Computed values

GGA-PBE run on Ba2PbSnO6 [P4/mmm] (remark: without LO-TO splitting) finished: highest Γ-point phonon frequency = 620 1/cm
PET-OMat-S (machine-learned potential) run on Li4AgInSi2 [R-3m, rhombohedral] (remark: without LO-TO splitting) finished: highest Γ-point phonon frequency = 375 1/cm
GGA-PBEsol run on Mg2HgZnSe4 [P4mm, tetragonal] (remark: without LO-TO splitting) finished: highest Γ-point phonon frequency = 229 1/cm
PET-OMAD-S (machine-learned potential) run on SiTeH2 [P4/mmm, tetragonal] (remark: without LO-TO splitting) finished: highest Γ-point phonon frequency = 1438 1/cm